cubic MgSe(100)/cubic SrTiO3(100) interface by r2SCAN+rVV10 -> work per unit area to separate the interface into two free surfaces 1.27 J m⁻², shortest nearest-neighbor distance across the interface 2.20 Å, interface dipole barrier 3.34 eV
BiOI monolayer supported on PtTe by r2SCAN+rVV10 -> work per unit area to rigidly separate the interface 0.252 J m⁻², height of the monolayer above the substrate surface 3.64 Å, contact work function 4.78 eV, vacuum level shift on adding the 2D layer -0.0434 eV
rhombohedral IrF3(10-11)/NaCl-type KI(100) by r2SCAN+rVV10 with HSE06 band edges -> E_v(IrF3) - E_v(KI) -0.569 eV, E_c(IrF3) - E_c(KI) -2.05 eV
body-centered cubic Ta(110) on an orthorhombic P2O5(100) substrate by r2SCAN+rVV10 with HSE06 band edges (remark: this method failed a lab check: a barrier's change between two metals on one substrate) -> n-type Schottky barrier height 0.812 eV, p-type Schottky barrier height 6.79 eV
hexagonal Zr3Al3C5(0001)/bct In(101) interface by r2SCAN+rVV10 -> work per unit area to separate the interface into two free surfaces 1.88 J m⁻², shortest nearest-neighbor distance across the interface 2.77 Å, work function difference (Zr3Al3C5 minus In) -1.14 eV
palmierite-type Ba3P2O8(0001)/cubic Si(110) interface by r2SCAN+rVV10 -> work per unit area to separate the interface into two free surfaces 0.238 J m⁻², shortest nearest-neighbor distance across the interface 3.40 Å, interface dipole barrier -0.943 eV
monoclinic AlGa3N4(010) [wurtzite (11-20)]/rhombohedral SnSb2Te4(0001) by r2SCAN+rVV10 with HSE06 band edges -> E_v(AlGa3N4) - E_v(SnSb2Te4) -1.31 eV, E_c(AlGa3N4) - E_c(SnSb2Te4) 2.21 eV
Zn0.75Mg0.25Se/Ge on AlAs(110) by HSE06 + SOC (remark: this method failed a lab check: barrier for electrons) -> E_c(Ge) - E_c(Zn0.75Mg0.25Se) -0.148 eV
WO3(−101) (monoclinic tungsten trioxide structure)/Au(001) interface by r2SCAN+rVV10 -> interfacial spacing d 1.84 Å
orthorhombic Ta5B6(010)/tetragonal Zr3GeO8(001) interface by r2SCAN+rVV10 -> shortest nearest-neighbor distance across the interface 1.49 Å
Tb-Al compound Tb3Al (#221) by r²SCAN -> calculated density 7.77 g/cm3, D(E_F) 0.96 per eV per atom
I-4 ZnIn2Te4(100) on Cmcm SnSe(010) by r2SCAN+rVV10 -> work per unit area to separate the interface into two free surfaces 0.211 J m⁻², shortest nearest-neighbor distance across the interface 3.60 Å, interface dipole barrier -0.0658 eV